DFT results

orthorhombic NaCa2RhO4 (Cmmm, No. 65) / r2SCAN / enthalpy of formation: -2.26 eV atom⁻¹
1T-PdS2 / r2SCAN+rVV10 / n(Pd 4d) per atom summed over filled states: 8.5 / E_F-referenced center of mass of the occupied Pd 4d partial DOS: -4.52 eV / n(S 3p) per atom summed over filled states: 4.3 / E_F-referenced center of mass of the occupied S 3p partial DOS: -3.80 eV
RbBa2ReN4 (P21) / r2SCAN / volume: 20.7 Å³ per atom
trigonal BiCl3 (P-31m, No. 162) / r2SCAN+rVV10 / Bader partial charge averaged over Bi sites: 1.75 e / Bader partial charge averaged over Cl sites: -0.58 e